gas-phase reaction ScEt3 → ScHEt2 + C2H4
functional: ωB97M(2)//PBE0-D3(BJ)
remark: not checked against measurements
reaction enthalpy ΔH$_{r}$ at T = 298 K: 119.5 kJ mol⁻¹

gas-phase reaction Ti(N(CH3)2)4 → Ti(CH3NCH2)(N(CH3)2)2 + HN(CH3)2
functional: r2SCAN+rVV10//PBE0-D3(BJ)
remark: not checked against measurements
reaction enthalpy Δ$_{r}$H at T = 298 K: 213.4 kJ mol⁻¹

formation of atomic Cu and CH$_{3}$Cl from CuCl and CH$_{3}$ by gas-phase abstraction
functional: ωB97M-V//ωB97X-D3(BJ)
remark: this method missed its lab check on transition metals' reaction enthalpies
enthalpy change of the reaction at 298 K: 15.8 kJ mol⁻¹
Gibbs free energy of reaction at 100 °C and 1 bar: 28.1 kJ mol⁻¹
Gibbs free energy of reaction at 200 °C and 1 bar: 31.8 kJ mol⁻¹
Gibbs free energy of reaction at 300 °C and 1 bar: 35.6 kJ mol⁻¹
Gibbs free energy of reaction at 400 °C and 1 bar: 39.5 kJ mol⁻¹

gas-phase ligand exchange Al(CH3)2Cl + Al(CH3)2Cl → Al(CH3)Cl2 + Al(CH3)3
functional: ωB97M-V//ωB97X-D3(BJ)
remark: not checked against measurements
enthalpy change of the reaction at 298 K: 17.8 kJ mol⁻¹
Gibbs free energy of reaction at 100 °C and 1 bar: 21.2 kJ mol⁻¹
Gibbs free energy of reaction at 200 °C and 1 bar: 22.1 kJ mol⁻¹
Gibbs free energy of reaction at 300 °C and 1 bar: 23.0 kJ mol⁻¹
Gibbs free energy of reaction at 400 °C and 1 bar: 23.8 kJ mol⁻¹

gas-phase reaction SiH(NMe2)3 + H2O → SiH(NMe2)2(OH) + HNMe2
functional: PBE0-D3(BJ)
remark: not checked against measurements
reaction enthalpy ΔH$_{r}$ at T = 298 K: -38.0 kJ mol⁻¹
reaction entropy change at 298 K, 1 bar: 33 J/(mol K)

gas-phase formation of Ti(SiH$_{3}$)Cl$_{3}$ and CH$_{4}$ from Ti(CH$_{3}$)Cl$_{3}$ and SiH$_{4}$ by silylation
functional: CCSD(T)//ωB97X-D3(BJ)
remark: not checked against measurements
enthalpy change of the reaction at 298 K: -0.6 kJ mol⁻¹

metathesis reaction TiBr$_{4}$ + Al(C$_{2}$H$_{5}$)$_{3}$ → Ti(C$_{2}$H$_{5}$)Br$_{3}$ + Al(C$_{2}$H$_{5}$)$_{2}$Br in the gas phase
functional: CCSD(T)//ωB97X-D3(BJ)
remark: not checked against measurements
enthalpy change of the reaction at 298 K: -29.7 kJ mol⁻¹

metathesis reaction SnCl$_{4}$ + AlH(CH$_{3}$)$_{2}$ → SnHCl$_{3}$ + Al(CH$_{3}$)$_{2}$Cl in the gas phase
functional: PBE0-D3(BJ)//ωB97X-D3(BJ)
remark: not checked against measurements
enthalpy change of the reaction at 298 K: -103.8 kJ mol⁻¹

gas-phase protolysis Ru(EtCp)(dmpd) + N2H4 → Ru(NH2NH)(dmpd) + EtCpH, EtCpH: 1-ethylcyclopentadiene, dmpd: 2,4-dimethylpentadienyl
functional: PBE0-D3(BJ)//ωB97X-D3(BJ)
remark: the same calculation in ωB97M-V missed its lab check on transition metals' reaction enthalpies
enthalpy change of the reaction at 298 K: 187.9 kJ mol⁻¹

gas-phase protolysis Pt(MeCp)(CH3)3 + HI → Pt(CH3)3I + MeCpH, MeCpH: 1-methylcyclopentadiene
functional: PW6B95-D3(BJ)//ωB97X-D3(BJ)
remark: the same calculation in ωB97M-V missed its lab check on transition metals' reaction enthalpies
enthalpy change of the reaction at 298 K: 12.1 kJ mol⁻¹

the gas-phase ligand exchange IrF6 + AlCl3 → IrClF5 + AlCl2F
functional: ωB97M-V//ωB97X-D3(BJ)
remark: not checked against measurements; strong spin-orbit coupling is left out
enthalpy change of the reaction at 298 K: -53.5 kJ mol⁻¹
Gibbs free energy of reaction at 100 °C and 1 bar: -62.6 kJ mol⁻¹
Gibbs free energy of reaction at 200 °C and 1 bar: -65.1 kJ mol⁻¹
Gibbs free energy of reaction at 300 °C and 1 bar: -67.7 kJ mol⁻¹
Gibbs free energy of reaction at 400 °C and 1 bar: -70.2 kJ mol⁻¹

metathesis reaction SiCl(CH$_{3}$)$_{3}$ + Zn(C$_{2}$H$_{5}$)$_{2}$ → SiCl(CH$_{2}$CH$_{3}$)(CH$_{3}$)$_{2}$ + Zn(C$_{2}$H$_{5}$)(CH$_{3}$) in the gas phase
functional: r2SCAN-D4//ωB97X-D3(BJ)
remark: not checked against measurements
enthalpy change of the reaction at 298 K: -9.2 kJ mol⁻¹

gas-phase reaction SeI2 + H2O → SeI(OH) + HI
functional: ωB97M(2)//PBE0-D3(BJ)
remark: not checked against measurements
reaction enthalpy ΔH$_{r}$ at T = 298 K: 94.7 kJ mol⁻¹

the gas-phase reaction GaEt → GaH + C2H4
functional: r2SCAN-D4//PBE0-D3(BJ)
remark: not checked against measurements
reaction enthalpy ΔH$_{r}$ at T = 298 K: 122.3 kJ mol⁻¹

gas-phase reaction Mn(MeCp)(CO)3 + NH3 → Mn(NH2)(CO)3 + MeCpH
functional: r2SCAN-D4//PBE0-D3(BJ)
remark: not checked against measurements
reaction enthalpy ΔH$_{r}$ at T = 298 K: 239.5 kJ mol⁻¹

gas-phase reaction Si(CH3)2(N(CH3)2)2 + Si(OH)(CH3)(OSiH3)2 → Si(CH3)(OSiH3)2(OSi(CH3)2(N(CH3)2)) + HN(CH3)2, second reactant: a molecular model of a silanol beside a methyl; surface modeled: a low-k organosilicate
functional: r2SCAN-D4//ωB97X-D3(BJ)
remark: not checked against measurements
enthalpy change of the reaction at 298 K: -81.8 kJ mol⁻¹